Computed values

compound	space group	case	method	result
Co21Mn2B6	Fm-3m, cubic	Cu_Co (3-fold site), 1 in 21	r²SCAN+rVV10	density of states within about 0.4 eV of the Fermi energy 0.851 states/eV per atom; DOS spin polarization near E_F -52.99 %; total spin moment m_s of the cell 36.13 μB; maximum spin magnetic moment on a single atom 3.646 μB
Ba6NO3F2	C2/m	Cs substituting for Ba (site 2 of 2), 1 in 18	HSE12	density of states within about 0.4 eV of the Fermi energy 0.146 states/eV per atom
Si2CGe	Pmm2, orthorhombic	Sn_Si (site 6 of 6), 1 in 24	r²SCAN+rVV10	density of states within about 0.4 eV of the Fermi energy 0.102 states/eV per atom
A15 Cr3Si	-	Pt_Si, 1 in 8	DFT (PBEsol)	ΔE_sub 1.62 eV